compound & case & method & remark & molecular adsorption energy (negative if bound) [eV] \\
\hline
TiN(111), with a full layer of O in the places of the next N, and H on one O in three, carrying the product of O-H* + Ru(tmm)(CO)3 → O-Ru(CO)3(tmm·H)* & H2 adsorbed, 0.93 nm² cell & optB88-vdW//r2SCAN+rVV10 & not checked against measurements; the precursor's own reaction is doubtful; the reference surface relaxed to a lower form & -0.14 \\
amorphous HfO$_2$ with 6.7 OH per 100 Å² of surface & tetrakis(dimethylamido)hafnium adsorbed on a full inhibitor layer of butyl(dimethylamino)dimethylsilane (bound by SiMe2(nBu)(NMe2) + H* → SiC6H15* + C2H7N; 2.5 per nm²), 1.19 nm² cell & ωB97M-V//r2SCAN+rVV10 & not checked against measurements; one patch of a glass that a learned potential made & -0.85 \\
pristine cubic TaN(100), distorted & MoO2Cl2 adsorbed on a full inhibitor layer of pyridine (bound by pyridine → C5H4N* + ½ H2; 5.2 per nm²), less one molecule per cell,, 1.54 nm² cell & rev-vdW-DF2//r2SCAN+rVV10 & not checked against measurements; its electronic state is in doubt; the ideal slab's distortion is peculiar to this cell & -3.04 \\
clean (111) surface of copper & tricarbonyl(1,3-cyclohexadiene)ruthenium adsorbed on a full inhibitor layer of butanethiol (bound by BuSH → C4H9S* + ½ H2; 6.1 per nm²), 1.48 nm² cell & optB88-vdW//r2SCAN+rVV10 & not checked against measurements & -0.53 \\
bare Pt(111) & tricarbonyl(trimethylenemethane)ruthenium adsorbed on a full inhibitor layer of 3-hexyne (bound by hexyne → C6H9* + ½ H2; 3.0 per nm²), less one molecule per cell,, 1.67 nm² cell & r2SCAN+rVV10 & not checked against measurements; it binds more strongly between the inhibitors & -0.68 \\
bare Ru(0001) & triisobutylaluminium adsorbed on a full inhibitor layer of aniline (bound by aniline → C6H6N* + ½ H2; 1.9 per nm²), 1.57 nm² cell & r2SCAN+rVV10 & not checked against measurements & -1.98 \\
clean (110) surface of tungsten & H2O adsorbed on a full inhibitor layer of 1,3-dimethylimidazol-2-ylidene (bound by IMe → C5H7N2* + ½ H2; 3.4 per nm²), 1.48 nm² cell & r2SCAN+rVV10 & this method missed its lab check on layers' densities and losses & -0.41 \\
Si$_{0.5}$Ge$_{0.5}$(100) surface with each dimer's Si bearing OH and its Ge bearing H, on alternate sides of the dimer row & HfCl4 adsorbed, 1.22 nm² cell & rev-vdW-DF2//r2SCAN+rVV10 & not checked against measurements; one random arrangement of the alloy & -1.05 \\
amorphous Si$_3$N$_4$ with 4.3 NH$_2$ and 4.3 NH per 100 Å² of surface & bis(hexafluoroacetylacetonato)copper adsorbed, 2.33 nm² cell & r2SCAN+rVV10 & not checked against measurements; a lower, reacted state exists; one patch of a glass that a learned potential made; the slab has a lower form & -1.72 \\
amorphous SiO$_2$ with 4.1 OH per 100 Å² of surface & HfCl4 adsorbed on a full inhibitor layer of octylphosphonic acid (bound by OctPO3H2 + OH* → PC8H18O3* + H2O; 4.1 per nm²), 1.45 nm² cell & r2SCAN+rVV10 & not checked against measurements; one patch of a glass that a learned potential made; the slab has a lower form & -0.49 \\
wurtzite CoO(0001) with 5.7 bridging OH per nm² (a model of native cobalt oxide) & Mo(C6H6)2 adsorbed, 1.40 nm² cell & HSE06-D3(BJ)//r2SCAN+rVV10 & not checked against measurements; a structure isn't fully relaxed & -0.78 \\
amorphous MoO3 with 4.1 OH per nm² (a model of molybdenum's native oxide) & bis(ethylcyclopentadienyl)ruthenium adsorbed on a full inhibitor layer of bis(dimethylamino)dimethylsilane (bound by SiMe2(NMe2)2 + H* → SiC4H12N* + C2H7N; 2.0 per nm²), 1.46 nm² cell & HSE06-D3(BJ)//r2SCAN+rVV10 & not checked against measurements; one patch of a glass that a learned potential made & -0.81 \\
clean (111) surface of iridium & (cyclopentadienyl)tris(dimethylamido)hafnium adsorbed, 1.02 nm² cell & rev-vdW-DF2//r2SCAN+rVV10 & this method missed its lab check on desorption; crowded by its periodic images; the adsorbed molecule has a nearly broken bond & -3.17 \\
clean (110) surface of molybdenum & triisobutylaluminium adsorbed on a full inhibitor layer of butanethiol (bound by BuSH → C4H9S* + ½ H2; 5.9 per nm²), less one molecule per cell,, 1.54 nm² cell & rev-vdW-DF2//r2SCAN+rVV10 & not checked against measurements & -0.64 \\
native oxide of tungsten, modeled as amorphous WO$_3$ with 4.1 OH per nm² & H2O adsorbed on a full inhibitor layer of ethanol (bound by EtOH + OH* → C2H5O* + H2O; 3.4 per nm²), 1.46 nm² cell & optB88-vdW//r2SCAN+rVV10 & r2SCAN+rVV10 missed its lab check on layers' densities and losses; one patch of a glass that a learned potential made & -0.57 \\
hydroxylated rutile SnO$_2$(110) surface, terminal OH density 4.7 nm⁻² and bridging OH density 4.7 nm⁻² & HfCl4 adsorbed on a full inhibitor layer of (dimethylamino)trimethylsilane (bound by SiMe3(NMe2) + H* → SiC3H9* + C2H7N; 2.3 per nm²), less one molecule per cell,, 1.29 nm² cell & optB88-vdW//r2SCAN+rVV10 & not checked against measurements; sensitive to the slab's thickness & -1.69 \\
amorphous Ta$_2$O$_5$ at an OH density of 4.7 per nm² on which Ru(dmpd)2 has reacted with a surface O-H* to give O-Ru(dmpd)* and Hdmpd & H2 adsorbed, 1.27 nm² cell & ωB97M-V//r2SCAN+rVV10 & not checked against measurements; one patch of a glass that a learned potential made; the precursor's own reaction is doubtful; the reference surface relaxed to a lower form; the slab has a lower form & -0.48 \\